Computed values

Task: estimate the r2SCAN+rVV10 result for a surface Si atom (bonded to F and 3 N; 1.5 Å below the surface's top heavy atom; one of 4 alike) of amorphous Si3N4 with 4.3 F and 4.3 NH per nm² (remark: one small patch, and a learned potential made the glass; the surface is metastable, as it has a lower form).
Answer: Si-F bond distance 1.58 angstrom, shortest Si–N bond 1.73 angstrom and longest Si–N bond length 1.80 angstrom